Calculated properties

## Zn₄HfSr (space group P6/mmm)
DFT-r2SCAN results
lightness in the CIE L*a*b* color space: 77
CIELAB a* (+ red, − green): 0.00
b*: -2
chroma in the CIE L*a*b* colour space: 2

## La₄Ge₂Sb (space group I4̄2d)
DFT-r2SCAN results
remark: metallic, and in good metals electrons carry most of the heat
Pugh's ratio B/G: 1.90
longitudinal elastic wave velocity (v_l): 3.72 km/s
transverse sound velocity: 2.07 km/s
Debye sound velocity v_D: 2.30 km/s
Debye temperature (Θ_D): 219 K
amorphous limit of the lattice thermal conductivity: 0.45 W/m·K

## K2LiIrF6 (space group Fm-3m)
DFT-r2SCAN results
K 3p electron count per atom (filled states): 6.0
normalized first moment of the occupied K 3p projected density of states about the VBM: -12.62 eV
Ir 5d electron count per atom (filled states): 7.0
normalized first moment of the occupied Ir 5d projected density of states about the VBM: -1.91 eV
F 2p electron count per atom (filled states): 5.7
normalized first moment of the occupied F 2p projected density of states about the VBM: -4.90 eV

## MoLi₂RbBr₈ (space group P1̄)
r²SCAN+U+rVV10 results
shortest Li–Br bond length: 2.48 Å
shortest Mo–Br bond length: 2.48 Å
shortest Rb–Br bond length: 3.44 Å

## Mo₆V₂Ta (space group P1̄)
DFT-r2SCAN results
Ta 5d projected DOS at the Fermi level (states/eV per Ta atom): 0.37
V 3d projected DOS at the Fermi level (states/eV per V atom): 0.67
Mo 4d projected DOS at the Fermi level (states/eV per Mo atom): 0.38

## AuIrLa₃ (space group Cmcm)
DFT-r2SCAN results
remark: elastically unstable
44 component of the elastic stiffness tensor in Voigt notation: -4.6 GPa
55 component of the elastic stiffness tensor in Voigt notation: 10.0 GPa
66 component of the elastic stiffness tensor in Voigt notation: 25.9 GPa

## C14 Laves phase Cu₃Mg₂Si
DFT-r2SCAN results
ρ × λ (worst axis): 20.6 ×10⁻¹⁶ Ω m²

## Cu₂NiSc (space group I4̄m2)
DFT-r2SCAN results
Sc 3d projected DOS at the Fermi level (states/eV per Sc atom): 0.55
Ni 3d projected DOS at the Fermi level (states/eV per Ni atom): 0.29
Cu 3d projected DOS at the Fermi level (states/eV per Cu atom): 0.059

## Ti6IrZn (space group Amm2)
DFT-r2SCAN results
Ti 3d projected DOS at the Fermi level (states/eV per Ti atom): 0.76
Ir 5d projected DOS at the Fermi level (states/eV per Ir atom): 0.18
Zn 3d projected DOS at the Fermi level (states/eV per Zn atom): 0.024

## Rh₃Co₂La₈ (space group C2/m)
DFT-r2SCAN results
shortest La–Co bond length: 2.63 Å
shortest La–Rh bond length: 2.78 Å

## Ag₃Ca₂Sr (space group P4/mmm)
DFT-r2SCAN results
mean Sr Bader volume: 21.3 Å3
mean Ca Bader volume: 15.2 Å3
mean Ag Bader volume: 35.7 Å3

## Zn₂Ba₂As₃ (space group C2/m)
r²SCAN+rVV10 results
splitting of the top two valence bands: 0.51 eV

## ordered SrSn₁.₅Ge₀.₅ (space group Imm2)
DFT-r2SCAN results
absolute value of eQV_zz/h at the germanium nucleus: 36.7 MHz
highest zero-field quadrupole resonance frequency of the Ge nuclei: 6.04 MHz

## Zn₅Ni₄Y₂ (space group Fmmm)
DFT-r2SCAN results
Y 4d electron count per atom (filled states): 2.4
mean energy of the filled yttrium 4d states measured from the Fermi level: -2.26 eV
Ni 3d electron count per atom (filled states): 9.0
mean energy of the filled nickel 3d states measured from the Fermi level: -1.60 eV
Zn 3d electron count per atom (filled states): 10
mean energy of the filled zinc 3d states measured from the Fermi level: -7.39 eV

## NdBr3 (space group Cmcm)
r²SCAN+rVV10 results
modulus of rigidity (G): 15.2 GPa
E-modulus: 38.2 GPa
Poisson's ratio: 0.26
crystallographic density D_x: 5.35 g/cm³
bulk modulus −V(∂P/∂V): 21.9 GPa
universal anisotropic index: 1.8
observed: density 5.35 g/cm³ (PuBr3 type)

## Zr2Pd2Zn (space group P4/mbm)
DFT-r2SCAN results
ε_2 at 0.5 eV excluding the intraband (Drude) term: 69
ε_2 at 0.75 eV excluding the intraband (Drude) term: 55
ε_2 at 1 eV excluding the intraband (Drude) term: 45
ε_2 at 1.25 eV excluding the intraband (Drude) term: 30
ε_2 at 1.5 eV excluding the intraband (Drude) term: 25
ε_2 at 2 eV excluding the intraband (Drude) term: 17

## AgInCr₂O₈·2H₂O (space group P1̄)
DFT-r2SCAN results
shortest O–H bond length: 0.98 Å
shortest Cr–O bond length: 1.60 Å
shortest In–O bond length: 2.13 Å
shortest Ag–O bond length: 2.31 Å

## Pu₂YF₁₁ (space group Ibam)
r²SCAN+U results
F 2p electron count per atom (filled states): 5.5
normalized first moment of the occupied F 2p projected density of states about the VBM: -2.60 eV

## CuTl₂I₂F₂ (space group P1̄)
r²SCAN+U+rVV10 results
principal EFG component V_zz at the Tl site: 4.89 ×10²¹ V/m²
(V_xx − V_yy)/V_zz at the Tl site: 0.94
principal EFG component V_zz at the Cu site: -11.2 ×10²¹ V/m²
(V_xx − V_yy)/V_zz at the Cu site: 0.67
absolute value of eQV_zz/h at the copper nucleus: 59.5 MHz
highest zero-field quadrupole resonance frequency of the Cu nuclei: 31.9 MHz

## In₃Zn₂Ti₄ (space group C2/m)
DFT-r2SCAN results
average Bader charge of Ti: 0.89 e
average Bader charge of Zn: -0.73 e
average Bader charge of In: -0.70 e

## Mn2NbV3O12 (space group Pm)
r²SCAN+U results
average Bader charge of Mn: 1.66 e
average Bader charge of Nb: 2.81 e
average Bader charge of V: 2.34 e
average Bader charge of O: -1.09 e

## C16H28Co2N2O22P4 (space group P-1)
r²SCAN+rVV10 results
average volume per atom: 9.1 Å^3/atom

## Cu3Fe(PO4)4 (space group Pm)
r²SCAN+U results
Cu 3d electron count per atom (filled states): 9.1
mean energy of the filled copper 3d states measured from the Fermi level: -3.85 eV
Fe 3d electron count per atom (filled states): 5.6
mean energy of the filled iron 3d states measured from the Fermi level: -5.97 eV
P 3p electron count per atom (filled states): 1.0
mean energy of the filled phosphorus 3p states measured from the Fermi level: -5.23 eV

## C₁₄H₇F₄NO (space group P1̄)
r²SCAN+rVV10 results
principal EFG component V_zz at the O site: 17.0 ×10²¹ V/m²
(V_xx − V_yy)/V_zz at the O site: 0.64
absolute value of eQV_zz/h at the oxygen nucleus: 10.5 MHz
highest zero-field quadrupole resonance frequency of the O nuclei: 2.95 MHz
principal EFG component V_zz at the N site: -9.26 ×10²¹ V/m²
(V_xx − V_yy)/V_zz at the N site: 0.14

## Ir₂VTi₅ (space group P4̄m2)
DFT-r2SCAN results
bulk modulus B_0: 183 GPa

## In₃Au₈La₃ (space group Immm)
DFT-r2SCAN results
ε_2 at 0.5 eV excluding the intraband (Drude) term: 101
ε_2 at 0.75 eV excluding the intraband (Drude) term: 73
ε_2 at 1 eV excluding the intraband (Drude) term: 50
ε_2 at 1.25 eV excluding the intraband (Drude) term: 35
ε_2 at 1.5 eV excluding the intraband (Drude) term: 25
ε_2 at 2 eV excluding the intraband (Drude) term: 15

## tetragonal PTO
r²SCAN shifted to the HSE06 gap results
refractive index n (λ → ∞): 2.37
electronic contribution to the dielectric constant: 5.61
real refractive index (589 nm): 2.46
zero-frequency electronic birefringence Δn(0): 0.023
birefringence at a wavelength of 589 nm: 0.014
Abbe number V_d: 21
observed: refractive index 2.75 (tetragonal, at 589 nm), electronic permittivity 6.25

## SnTa₄C₂As (space group P6̄m2)
DFT-r2SCAN results
E_form: -0.52 eV per atom

## FeGeO (space group Amm2)
DFT-r2SCAN results
44 component of the elastic stiffness tensor in Voigt notation: 26.2 GPa
55 component of the elastic stiffness tensor in Voigt notation: 26.7 GPa
66 component of the elastic stiffness tensor in Voigt notation: 37.8 GPa

## CsN3O4 (space group Pca21)
DFT-r2SCAN results
E_form: -0.46 eV per atom
observed: CsN3O4 (phase not stated): formation enthalpy -273.55 kJ/mol

## IrSiSe (space group P2₁/c)
DFT-HSE06 results
theoretical band gap E_g: 1.61 eV

## PuRh₂Li₃S₆ (space group C2/m)
DFT-r2SCAN results
shortest Rh–S bond length: 2.42 Å
shortest Li–S bond length: 2.46 Å
shortest Pu–S bond length: 2.71 Å